Calculated properties

r2SCAN ΔSCF on r2SCAN+rVV10 geometries run on amorphous SiO₂ bearing 2.1 trimethylsiloxy (OSiMe3) groups and 2.1 OH per nm², B atom (in BCl2; bonded to 2 Cl, and to C of the surface) of reacted BCl3 (split into CH3BCl2 (with CH3 from the slab, with no bond to the surface) and Cl (on Si)), coverage 0.69 per nm² (remark: its lab check passed, but had no case like this; one small patch, and a learned potential made the glass; the surface is metastable, as it has a lower form; other products may be lower) finished: E_B(B 1s) (adsorbate-free surface E_vac = 0, calibrated to one experimental line) = 197.49 eV
PBEsol ΔSCF on r2SCAN+rVV10 geometries run on clean Co(0001) surface, B atom (in B2H5; bonded to 4 H and B) of the adsorbed product of the step B2H6 → H* + B2H5* (B2H6 dissociates at its B-H bond), coverage 1.19 per nm² (remark: its lab check passed, but had no case like this; the product may have lower forms) finished: E_B(B 1s) (E_F = 0, calibrated to one experimental line) = 188.72 eV
r2SCAN ΔSCF on r2SCAN+rVV10 geometries run on Ge(100)-(2×1) with every dimer capped by one OH and one H, the OH groups aligned on one side of the row, B atom (in BCl2; bonded to 2 Cl, and to O of the surface) of reacted BCl3 (split into BCl2HO (with OH from the slab, with no bond to the surface) and Cl (on Ge)), coverage 0.78 per nm² (remark: its lab check passed, but had no case like this; other products may be lower; less sure, as electrons probably drifted into a level that the hole pulls down) finished: E_B(B 1s) (adsorbate-free surface E_vac = 0, calibrated to one experimental line) = 197.47 eV
r2SCAN ΔSCF on r2SCAN+rVV10 geometries run on bare Cu(111), B atom (in BH2; bonded to 2 H, and to 3 Cu of the surface) of the adsorbed product of the step BH3 → BH2* + H*, coverage 1.14 per nm² (remark: its lab check passed, but had no case like this; the product may have lower forms) finished: E_B(B 1s) (E_F = 0, calibrated to one experimental line) = 187.91 eV
r2SCAN ΔSCF on r2SCAN+rVV10 geometries run on bare diamond(100), with symmetric dimers (2×1), B atom (in BCl2; bonded to 2 Cl, and to C of the surface) of reacted BCl3 (split into BCl2 (on C) and Cl (on C)), coverage 0.99 per nm² (remark: its lab check passed, but had no case like this; other products may be lower; less sure, as electrons probably drifted into a level that the hole pulls down) finished: E_B(B 1s) (adsorbate-free surface E_vac = 0, calibrated to one experimental line) = 197.36 eV
RPBE ΔSCF on r2SCAN+rVV10 geometries run on clean Mo(110) surface, B atom (in B2H5; bonded to 4 H and B) of the adsorbed product of the step B2H6 → H* + B2H5* (B2H6 dissociates at its B-H bond), coverage 0.89 per nm² (remark: its lab check passed, but had no case like this; the product may have lower forms) finished: E_B(B 1s) (E_F = 0, calibrated to one experimental line) = 188.90 eV
PBEsol ΔSCF on r2SCAN+rVV10 geometries run on HfO₂(001) (monoclinic, hydroxylated, bridging OH at 7.6 nm⁻²), B atom (bonded to 3 Cl, and to O of the surface) of intact adsorbed BCl3, coverage 0.95 per nm² (remark: its lab check passed, but had no case like this) finished: E_B(B 1s) (adsorbate-free surface E_vac = 0, calibrated to one experimental line) = 197.98 eV